Simulation summary

Al₂MgO₆Si (R3̄) / r2SCAN+rVV10 / mean atomic volume 8.8 A^3/atom
Nb₂PtSi₂ (Immm) / PBEsol / mean atomic volume 15.1 A^3/atom
B₂Hf₃N (P3̄m1) / r²SCAN / mean atomic volume 13.1 A^3/atom
PtCo4Ni3 (Pmm2), +1% biaxial strain in the (010) plane / PBEsol / mean atomic volume 11.2 A^3/atom
FeMn₃Ni₆Pd₂ (Pmm2) / r²SCAN / mean atomic volume 12.3 A^3/atom
O₇PbPr₂Sc₂ (I4/mmm) / PBEsol / mean atomic volume 13.7 A^3/atom
Ag₃Pt₂Y₃ (P6̄2m) / BEEF-vdW / mean atomic volume 22.6 A^3/atom
Ag₃BiSe₄ (I4̄2m), (001) biaxial strain, ε = +1.2% / vdW-DF-cx / mean atomic volume 28.1 A^3/atom